compound & system & theory & remark & Bader charge of the Zr atom [e] & total Bader charge of the ligands [e] & outward displacement of the Zr atom [Å] & length of the Zr atom's shortest bond to the surface [Å] & number of the Zr atom's remaining bonds to the surface \\
\hline
fluorinated monoclinic ZrO2(-111), with 18.0 F per nm² & top Zr atom (originally bonded to 6 F; already out on the surface, 6.4 Å from its lattice site) carrying 3 Br (the surface has 3 F fewer), in a rebuilt form of the surface, 1.33 nm² cell & r2SCAN+rVV10 & the surface has many rebuilt forms, and lower ones may exist; the surface is metastable, as it has a lower form & 2.44 & -1.63 & 0.02 & 2.20 & 3 \\